Calculated properties

the reactant complex of the gas-phase ligand exchange SiH2Cl2 + Al(C2H5)3 → SiHCl2CH2CH3 + AlH(C2H5)2 (singlet) was studied in ωB97X-D3(BJ), where its r_Al–H (bond formed during the reaction) equals 3.73 Å and its Al–H Mayer BO (bond made in the reaction) equals 0.00. Within r²SCAN ΔSCF on r²SCAN+rVV10 geometries, a Cl atom (bonded to Mo, and to 2 Ru of the surface; one of 2 alike) of intact adsorbed MoO2Cl2 on bare Ru(0001) (coverage 0.99 per nm²) (remark: its lab check passed, but had no case like this; partly dissociated, with a bond stretched by over 18%; at best metastable, as a reacted form is lower) is found to have an EB(Cl 2p3/2) (EF = 0, calibrated to one experimental line) of 198.74 eV. Within rev-vdW-DF2, cyclo[CH(SiH2)CHCHCHCH](ad) → C5H5(ad) + SiH2(ad) on MoSi2(112) (tetragonal, Si-terminated, C5H5 = cyclopentadienyl) (remark: this method missed its lab check; the surface itself rearranges; no saddle, as the path falls straight to the products) is found to have a barrier along the proposed path, relative to the adsorbed reactant of 0.99 eV. a 5-layer stack of GaS in AbbA BccB CaaC AbbA BccB stacking (sites lettered from the bottom, anions in capitals) was studied in r²SCAN+rVV10, where its distance between neighboring atomic planes at the interface of layers 1 and 2 from the bottom equals 3.187 Å, its distance between neighboring atomic planes at the interface of layers 2 and 3 from the bottom equals 3.180 Å, its distance between neighboring atomic planes at the interface of layers 3 and 4 from the bottom equals 3.180 Å and its distance between neighboring atomic planes at the interface of layers 4 and 5 from the bottom equals 3.188 Å.